Simulation summary

amorphous HfO2 with 6.7 OH per nm², N atom (in C8H25N4Sn; bonded to H, 2 C and Sn; donating an H bond to O) of reacted Sn(NMe2)4 (turned into C8H25N4Sn (with H from the slab, on Hf and O)), coverage 0.84 per nm² by PBEsol ΔSCF on r2SCAN+rVV10 geometries (remark: not checked against measurements; one small patch, and a learned potential made the glass; other products may be lower) => N 1s core-electron binding energy shift (ΔCEBE) relative to N attached to 2 C and one Sn in gaseous Sn(N(CH3)2)4 0.92 eV
gaseous CoEt(CO)3⁺, cation of: tricarbonyl(ethyl)cobalt by ωB97M-V//ωB97X-D3(BJ) => ground-state spin multiplicity (2S + 1) 2
gaseous Ir(chd)⁻, triplet, anion of: (1,3-cyclohexadiene)iridium by ωB97X-D3(BJ) => shortest centre–ligand Ir–C bond distance 2.126 Å, longest centre–ligand distance r_max(Ir–C) 2.134 Å
bimolecular surface step on Al/Ni-terminated NiAl(110) that takes Ni(tmeda)Cl2* + Al(CH3)2Cl* to Ni(tmeda)Cl* + Al(CH3)2Cl2*, tmeda: tetramethylethylenediamine by optB88-vdW//rev-vdW-DF2 (remark: this method puts whole depositions too far uphill) => surface reaction energy ΔE, each adsorbate in its own cell -0.93 eV
polar o-HfO2 co-doped on the cation sublattice with La (3.12%) and Ta (3.12%), σ = 0, single SQS configuration, Hf30LaTaO64 by PBEsol (remark: not checked against measurements) => lattice parameter a 5.242 Å, b lattice parameter 5.036 Å, unit-cell parameter c 5.059 Å
low-density amorphous structure of InGaZnO4 at 5.53 grams per cubic centimetre, In atom (bonded to 5 O; 3.92 Å from the defect) at an O vacancy holding one H (charge +1; as H on metal; the missing O was bonded to 1 Ga and 3 Zn; nearest metals Ga at 1.9 Å, Zn at 2.1 Å, Zn at 2.7 Å, Zn at 3.3 Å and Zn at 3.4 Å) by r²SCAN (remark: such values missed their lab check, which had only other elements; a learned potential made the glass) => quadrupole coupling constant C_Q of ¹¹⁵In 320 MHz, electric field gradient asymmetry parameter 0.50
pristine mixed-dimer-terminated InP(001)-2×4, neutral N atom on P's site, lateral cell area of 2.77 nm² by r2SCAN+rVV10 (remark: includes a rearrangement of the surface) => Bader charge of the N atom (in the top atomic layer) -1.42 e
amorphous In-Ga-Zn-O (In:Ga:Zn = 2:1:2), O atom (bonded to 1 In and 2 Zn; 1.73 Å from the defect) at interstitial H (charge -1; as a hydroxyl; nearest metals Zn at 2.6 Å, In at 2.7 Å, In at 2.7 Å, In at 2.8 Å and Zn at 3.0 Å) by r²SCAN (remark: not checked against measurements; a learned potential made the glass; metals trap two of the electrons, and in HSE06 such forms are almost never as stable as charge +1; includes a lasting rearrangement of the glass; without the cell's charged background, about 0.2 eV higher per unit of positive charge; with the core hole its sign may differ) => O 1s binding energy shift in the initial-state approximation, relative to the O mean in the pristine film -0.30 eV, ΔE_B(O 1s, initial state) with respect to the same site in the defect-free cell 0.47 eV
gaseous BaF2, name: barium difluoride by ωB97M-V//ωB97X-D3(BJ) => Ba 6s AO contribution to the excess-electron MO (optimized anion) 59 %, excess-electron MO fraction outside the free atoms' occupied AO shells (optimized anion) 40 %, excess-electron orbital RMS radius (optimised anion) 3.9 Å
ZnEt2 adsorbed on bare CoSi2(111), ending in a Si-Co-Si trilayer, coverage 0.91 per nm², reacted: split into ZnC2H5 (on Co and Si) and C2H5 (on Si), 1 Zn-C bond opened by rev-vdW-DF2 (remark: not checked against measurements) => E_ads for reactive adsorption from the gas phase (negative if exothermic) -2.35 eV
CuZr2Si4 in Cmcm, #63, r2SCAN-optimized geometry with lattice parameters c < a < b by r²SCAN => specific Sharvin conductance, (001) plane 0.355 ×10¹⁵ S/m², specific Sharvin conductance, (100) plane 0.401 ×10¹⁵ S/m², specific Sharvin conductance, (010) plane 0.170 ×10¹⁵ S/m², specific Sharvin conductance, (110) plane 0.400 ×10¹⁵ S/m², specific Sharvin conductance, (101) plane 0.337 ×10¹⁵ S/m², specific Sharvin conductance, (011) plane 0.355 ×10¹⁵ S/m²
dissociation of adsorbed Ir(cyclo[CCH2CH2CHCHCH2CH2CH]) into Ir* and cyclo[CCH2CH2CHCHCH2CH2CH]* on Ir(111) by r2SCAN+rVV10//rev-vdW-DF2 (remark: this method puts whole depositions too far uphill) => surface reaction energy ΔE, each adsorbate in its own cell 1.20 eV